First-principles data

According to r2SCAN, PdLa4Si3 (#25) has a shear modulus of 25.6 GPa, a Young modulus of 67.7 GPa, a Poisson coefficient of 0.32, a ρ_calc of 5.92 g/cm^3, a bulk modulus of elasticity of 63.6 GPa and a universal anisotropy index A^U of 0.86.

At the r2SCAN level, Ca2Zn16Al (R3m) shows an average Bader volume of Ca of 13.9 Å^3, an average Bader volume of Zn of 16.2 Å^3 and an average Bader volume of Al of 14.5 Å^3.

At the r2SCAN shifted to the HSE06 gap + spin-orbit coupling level, Zr2Ni2AlBi (I-42d) shows a RI (long-wavelength limit) of 4.64, an optical permittivity ε_opt of 21.5, an index of refraction at 589 nm of 4.68, a long-wavelength Δn of 0.024, a birefringence Δn at 589 nm of 0.182 and a threshold energy for direct absorption of 1 per micrometer of 0.79 eV.

According to r2SCAN, Ti2Nb2VB6 (Cmmm) has an elastic stiffness constant C44 of 219 GPa, an elastic stiffness constant C55 of 246 GPa and an elastic stiffness constant C66 of 218 GPa.

According to r2SCAN+rVV10, monoclinic SnK2Cl6 has an average Bader volume of K of 21.4 Å^3, an average Bader volume of Sn of 12.3 Å^3 and an average Bader volume of Cl of 31.3 Å^3.

According to r2SCAN, MgZr4S8 (C2/m) has a worst-axis resistivity scaling figure of merit ρ0 × λ of 359 ×10⁻¹⁶ Ω m².

According to r2SCAN, GaZn4Zr5 (#123) has an imaginary part of the dielectric constant due to interband transitions at 3 eV of 16 and an imaginary part of the dielectric constant due to interband transitions at 5 eV of 6.7.

According to r2SCAN, FeTiHf2 (#44) has a worst-axis resistivity scaling figure of merit ρ0 × λ of 37.5 ×10⁻¹⁶ Ω m².

According to r2SCAN, LaRhPdGe2 (P4/nmm) has a density of states at the Fermi level of 0.40 per eV per atom.

At the r2SCAN+rVV10 level, TaNb2Se6 (C2/m) shows a formation energy per atom of -0.95 eV/atom.

According to r2SCAN+U+rVV10, RhMnCsCl6 (#149) has an electron effective mass m* of 10.00 m0.

At the r2SCAN+U+rVV10 level, VCdCsCl6 (#5) shows an avg. spin mag. moment per V (own + induced) of 2 Bohr magnetons.

According to GW (G₀W₀@r2SCAN), La2Si2O7 (#1) has a Z_VBM of 0.79 and a spectral weight of the quasiparticle peak at the CBM of 0.82.

According to r2SCAN+rVV10, Th5NiSe4 (#87) has a per-atom electron population of the occupied Se(4p) states of 4.2 and a Se 4p-band center vs. EF (occupied states) of -4.96 eV.

According to r2SCAN, IrPd2O6 (#58) has a palladium site moment of -0.05 Bohr magnetons and an iridium site moment of 0.44 Bohr magnetons.

According to r2SCAN+rVV10, GeS2O8 (#15) has an electron mass parallel to the c-axis of 0.56 m0, an effective mass of electrons along the crystallographic b axis of 1.1 m0 and a me* (⊥ bc) of 2.3 m0.